Computed values

r²SCAN gives tetragonal Ti₆ZnAl (space group P4/mmm) a spectral reflectance R(λ) at 450 nm of 51 %, a spectral reflectance R(λ) at 550 nm of 55 %, a spectral reflectance R(λ) at 633 nm of 57 % and a spectral reflectance R(λ) at 650 nm of 58 %. r²SCAN gives CaIrAs (space group P213) a spectral reflectance R(λ) at 450 nm of 49 %, a spectral reflectance R(λ) at 550 nm of 56 %, a spectral reflectance R(λ) at 633 nm of 45 % and a spectral reflectance R(λ) at 650 nm of 44 %.